Computed values

BiSeI (space group Pnma) by r2SCAN+rVV10 shifted to the HSE06 gap → index of refraction along a at a wavelength of 589 nm 3.40, n (E ∥ b, λ = 589 nm) 3.92, refractive index along the c axis at 589 nm 3.80
Rb₂Pd₃US₆ (space group Fmmm) by r2SCAN shifted to the HSE06 gap → index of refraction along a at a wavelength of 589 nm 2.33, n (E ∥ b, λ = 589 nm) 2.43, refractive index along the c axis at 589 nm 2.37
Nd₂MgTiO₆ (space group P2₁/c) by r2SCAN shifted to the HSE06 gap → 589 nm refractive index for polarization 22° off the c-axis 2.11, n (E ∥ b, λ = 589 nm) 2.14, refractive index n at 13° from [100] (λ = 589 nm) 2.15
BaPu(PO₄)₂ (space group C2/m) by r2SCAN shifted to the HSE06 gap → n (E ∥ b, λ = 589 nm) 1.71, refractive index n at 24° from [100] (λ = 589 nm) 1.73, 589 nm refractive index for polarization 28° off the c-axis 1.78
K₂NaZnH₅ (space group I4/mcm) by r2SCAN shifted to the HSE06 gap → refractive index for 589 nm light polarised normal to the c axis 1.73, refractive index along the c axis at 589 nm 1.76
TeS7Cl2 (space group Pnma) by r2SCAN+rVV10 shifted to the HSE06 gap → index of refraction along a at a wavelength of 589 nm 2.27, n (E ∥ b, λ = 589 nm) 2.59, refractive index along the c axis at 589 nm 2.75
YTa₃Se₆ (space group P6₃22) by r2SCAN shifted to the HSE06 gap → refractive index for 589 nm light polarised normal to the c axis 4.72, refractive index along the c axis at 589 nm 3.42
Cs₂Cu₂PaSe₄ (space group C2/m) by r2SCAN+rVV10 shifted to the HSE06 gap → refractive index at 589 nm normal to the ab plane 2.38, n (E ∥ b, λ = 589 nm) 2.60, index of refraction along a at a wavelength of 589 nm 2.66
Cs₂Rb₄ZnFeO₅ (space group Cm) by r2SCAN+U shifted to the HSE06 gap → 589 nm refractive index for polarization 34° off the c-axis 1.89, n (E ∥ b, λ = 589 nm) 1.89, refractive index n at 36° from [100] (λ = 589 nm) 1.92
K₂Li₂SnTe₄ (space group Fmm2) by r2SCAN+rVV10 shifted to the HSE06 gap → index of refraction along a at a wavelength of 589 nm 2.76, n (E ∥ b, λ = 589 nm) 2.71, refractive index along the c axis at 589 nm 3.03
MoO₃ (space group Pc) by r2SCAN shifted to the HSE06 gap → refractive index along a* (λ = 589 nm) 2.22, refractive index along the c axis at 589 nm 2.56, n (E ∥ b, λ = 589 nm) 2.57 [observed: MoO3 (Pnma): refractive index = 2.3]
Rb₃ReF₈ (space group P6₃mc) by r2SCAN shifted to the HSE06 gap → refractive index for 589 nm light polarised normal to the c axis 1.53, refractive index along the c axis at 589 nm 1.54
TlPt₂Se₃ (space group P3̄m1) by r2SCAN shifted to the HSE06 gap → refractive index for 589 nm light polarised normal to the c axis 4.74, refractive index along the c axis at 589 nm 2.96
Tl₂U₃HfO₁₂ (space group R3̄m) by r2SCAN shifted to the HSE06 gap → refractive index for 589 nm light polarised normal to the c axis 2.09, refractive index along the c axis at 589 nm 2.10
RbTl₂BiBr₆ (space group R3) by r2SCAN+rVV10 shifted to the HSE06 gap → refractive index for 589 nm light polarised normal to the c axis 2.12, refractive index along the c axis at 589 nm 2.09
C₂₂H₂₈I₄N₄O₂PtS₂ (space group P1̄) by r2SCAN+rVV10 shifted to the HSE06 gap → 589 nm refractive index for polarization 29° off the c-axis 1.91, refractive index n at 34° from [100] (λ = 589 nm) 2.10, index of refraction at 589 nm along a principal axis tilted 30° from b 2.92